Q: What does r2SCAN+U give for MnVCl4 (Imma)?
A: The calculated band gap is 3.1 eV.

Task: estimate the r2SCAN result for Th (thorium) (Im3̄m).
Answer: calculated band gap 0.0 eV
As measured, Th (Fm-3m) has a band gap of 0 eV (a metal, no gap).

Q: What does GW (G0W0 from r2SCAN) give for ordered Mg₀.₅Hg₀.₅O (C2/c)?
A: The calculated band gap is 3.7 eV.

Q: What does r2SCAN give for W₃BiTl₂O₁₂ (R3̄m)?
A: The calculated band gap is 0.0 eV.